Computed values

| formula | system | functional | remark | reaction energy to infinitely separated products (best site among those sampled) [eV] |
|---|---|---|---|---|
| OH-covered a-SiO₂ with 4.1 OH nm⁻² | reaction O-H* + O-SiH2(NHtBu)* → (O)2SiH2* + tBuNH2 (later ligand exchange; following O-H* + SiH2(NHtBu)2 → O-SiH2(NHtBu)* + tBuNH2; the grafted Si is bonded to one O of the surface), 1.45 nm² supercell | RPBE//r²SCAN+rVV10 | not checked against measurements; one patch of a glass that a learned potential made | -0.45 |